Simulation summary

At the PBEsol level, V substituting for Ti in Ti2OF5 (space group Imm2) (1 in 8) shows a DOS within ~0.4 eV of E_F of 0.432 states/eV per atom, a near-E_F spin polarization of 53.95 % and a total spin moment per cell of 4.958 Bohr magnetons. At the r2SCAN+rVV10 level, a Fe atom occupying a Cu lattice site (Fe_Cu) (site 1 of 6) in Co-Ni-Cu compound Co2NiCu3 (space group P3m1) (x_Fe = 5.56%) shows a DOS within ~0.4 eV of E_F of 0.695 states/eV per atom, a near-E_F spin polarization of -55.87 %, a total spin moment per cell of 28.13 Bohr magnetons and a maximum atom-resolved spin moment of 3.043 Bohr magnetons. According to r2SCAN+rVV10, Hf3Ta2S2Se8 (space group Cm) has a DOS within ~0.4 eV of E_F of 0.287 states/eV per atom. According to rev-vdW-DF2, Hf5Te8 (hafnium telluride) (space group C2/m) has a DOS within ~0.4 eV of E_F of 0.486 states/eV per atom. According to r2SCAN, BaRu2O8 (barium ruthenium oxide) (space group P-1) has a DOS within ~0.4 eV of E_F of 0.452 states/eV per atom, a near-E_F spin polarization of 87.33 % and a maximum atom-resolved spin moment of 0.455 Bohr magnetons. At the PBEsol level, Zr3Ti3NbN7 (zirconium titanium niobium nitride) (space group R3m) shows a DOS within ~0.4 eV of E_F of 0.390 states/eV per atom. According to PBEsol, La2Co2O5 (space group C2/c) has a DOS within ~0.4 eV of E_F of 0.632 states/eV per atom, a near-E_F spin polarization of -74.38 % and a maximum atom-resolved spin moment of 1.825 Bohr magnetons. According to LDA, the Hf-Ni-Pd compound Hf10NiPd (space group C2/m) has a DOS within ~0.4 eV of E_F of 1.153 states/eV per atom. At the mBEEF level, BaAg2VS4 (barium silver vanadium sulfide) (space group I222) shows a DOS within ~0.4 eV of E_F of 0.272 states/eV per atom, a near-E_F spin polarization of 85.95 % and a maximum atom-resolved spin moment of 1.277 Bohr magnetons. At the LDA level, an Ag atom occupying a Si lattice site (Ag_Si) (12-fold site) in C49 titanium disilicide (1 out of 20) shows a DOS within ~0.4 eV of E_F of 0.324 states/eV per atom. At the HSE06 level, a neutral Al-on-Nb antisite (site 3 of 3) in Nb3CrAl2C2 (space group P3m1) (32-atom cell) shows a DOS within ~0.4 eV of E_F of 0.294 states/eV per atom. According to PBEsol+SOC, RbUCuS3 (rubidium uranium copper sulfide) (space group Cmcm) has a DOS within ~0.4 eV of E_F of 0.846 states/eV per atom, a maximum atom-resolved spin moment of 1.626 Bohr magnetons and a maximum absolute site-resolved orbital moment m_orb of 2.256 Bohr magnetons. At the r2SCAN level, Co2Pd7Ni5 (space group P3m1) shows a DOS within ~0.4 eV of E_F of 1.046 states/eV per atom, a near-E_F spin polarization of -65.79 % and a maximum atom-resolved spin moment of 2.201 Bohr magnetons. According to HSE06, YbNi2P2 (ytterbium nickel phosphide) (space group Fmmm) has a DOS within ~0.4 eV of E_F of 0.339 states/eV per atom. At the HISS level, a neutral Ga-on-Sc antisite (Ga_Sc) in Sc-Ru-Ga compound ScRuGa (space group P-62m) (27 atoms per supercell) shows a DOS within ~0.4 eV of E_F of 0.336 states/eV per atom. According to SOGGA, a Cd atom occupying an Al lattice site (Cd_Al) (site 1 of 2) in W-Ru-Al compound WRu4Al3 (space group I4/mmm) (1 out of 12) has a DOS within ~0.4 eV of E_F of 0.443 states/eV per atom. According to r2SCAN, the Pd-Au-Al compound Pd4Au3Al (space group Fmmm) (remark: doubtful: the average over energy may be far from the value at the Fermi level itself, and can even change the other way) has a DOS within ~0.4 eV of E_F of 0.274 states/eV per atom. At the AM05 level, an Ag atom occupying a Ti lattice site (Ag_Ti) in Ti4O5 (titanium oxide) (space group I4/m) (1 out of 16) shows a DOS within ~0.4 eV of E_F of 0.383 states/eV per atom. At the HSE06 level, a neutral Sc-on-Pt antisite (Sc_Pt) in Sc-Pt-Au compound Sc3Pt2Au (space group P4/mmm) (24 atoms per supercell) (remark: doubtful: the average over energy may be far from the value at the Fermi level itself, and can even change the other way) shows a DOS within ~0.4 eV of E_F of 0.465 states/eV per atom. According to r2SCAN+SOC, a neutral W vacancy (V_W) in WRu3Ge4 (tungsten ruthenium germanide) (space group R3) (32 atoms per supercell) has a DOS within ~0.4 eV of E_F of 0.524 states/eV per atom. At the r2SCAN level, the Ti-Pd-Zn compound TiPd2Zn3 (space group P4mm) shows a DOS within ~0.4 eV of E_F of 0.472 states/eV per atom, a near-E_F spin polarization of 5.86 % and a maximum atom-resolved spin moment of 0.525 Bohr magnetons. According to LDA, a neutral S vacancy (V_S) (site 1 of 2) in Pt3S2Se2Te2 (space group P3m1) (36 atoms per supercell) has a DOS within ~0.4 eV of E_F of 0.365 states/eV per atom. According to HSE06, a neutral In-on-Sc antisite (In_Sc) in Sc-Pd-In compound ScPd5In2 (space group I4/mmm) (32 atoms per supercell) has a DOS within ~0.4 eV of E_F of 0.258 states/eV per atom. At the r2SCAN level, Au4GeP10 (space group R3m) shows a DOS within ~0.4 eV of E_F of 0.122 states/eV per atom.